When intact adsorbed Hf(MeCp)2Me(OMe) on clean (0001) surface of ruthenium (0.63 nm⁻² coverage) is calculated with r2SCAN on r2SCAN+rVV10 geometries (remark: partly dissociated, with a bond stretched by over 18%; at best metastable, as a reacted form is lower), the work function with the adsorbate is 3.68 eV.
When reacted CO2 (turned into CHNO2 (with NH from the slab, on Ti)) on fully NH-covered TiN(111), with NH on the N sites that continue the bulk lattice (1.08 nm⁻² coverage) is calculated with r2SCAN on r2SCAN+rVV10 geometries (remark: an idealized termination; other products may be lower), the work function with the adsorbate is 3.79 eV.
We ran r2SCAN on r2SCAN+rVV10 geometries on intact adsorbed SiH2(NEt2)2 on bare cubic TaN(100), distorted (coverage 0.65 per nm²) (remark: the thin slab distorts; the surface is metastable, as it has a lower form) and found that its work function with the adsorbate is 2.50 eV.
We ran r2SCAN on r2SCAN+rVV10 geometries on the adsorbed product of the step AlMe* → Al* + Me* (earlier: AlMe3 monomer dissociates at its bond to Me, then the fragment gives Me to the face) on clean (110) surface of tungsten (0.88 nm⁻² coverage) (remark: the product may have lower forms) and found that its work function with the adsorbate is 3.93 eV.
When the adsorbed product of the step N2H4 → NHNH2* + H* (N2H4 dissociates at a bond to H) on bare Pt(111) (coverage 0.94 per nm²) is calculated with r2SCAN on r2SCAN+rVV10 geometries (remark: the program warned about the relaxation's electronic state; the product may have lower forms), the work function with the adsorbate is 4.53 eV.
When intact adsorbed TiI4 on clean (010) face of orthorhombic NiSi (Pnma, shortest axis b) (0.89 nm⁻² coverage) is calculated with r2SCAN on r2SCAN+rVV10 geometries (remark: the thin slab distorts; the surface is metastable, as it has a lower form; partly dissociated, with a bond stretched by over 18%; at best metastable, as a reacted form is lower), the work function with the adsorbate is 4.83 eV.
We ran r2SCAN on r2SCAN+rVV10 geometries on intact adsorbed Ti(OMe)4 on bare Cu(111) (coverage 1.14 per nm²) and found that its work function with the adsorbate is 3.62 eV.
When intact adsorbed MeNH2 on bare C54-TiSi2(001) (coverage 0.64 per nm²) is calculated with r2SCAN on r2SCAN+rVV10 geometries (remark: the thin slab distorts; the surface is metastable, as it has a lower form), the work function with the adsorbate is 3.25 eV.
When intact adsorbed Ta(NMe2)5 on bare (110) face of NiAl (1.08 nm⁻² coverage) is calculated with r2SCAN on r2SCAN+rVV10 geometries, the work function with the adsorbate is 3.96 eV.
We ran r2SCAN on r2SCAN+rVV10 geometries on the adsorbed product of the step RuO4 → RuO3* + O* on clean (111) surface of iridium (0.98 nm⁻² coverage) (remark: the product may have lower forms) and found that its work function with the adsorbate is 5.92 eV.
When reacted SF4 (split into S (on Mo) and 4 × F (on Mo)) on bare Mo(110) (coverage 0.89 per nm²) is calculated with r2SCAN on r2SCAN+rVV10 geometries (remark: other products may be lower), the work function with the adsorbate is 4.79 eV.
When intact adsorbed AlMeCl2 on uncovered (111) face of CoSi$_{2}$ with a terminal silicon–cobalt–silicon trilayer (0.91 nm⁻² coverage) is calculated with r2SCAN on r2SCAN+rVV10 geometries (remark: at best metastable, as a reacted form is lower), the work function with the adsorbate is 4.99 eV.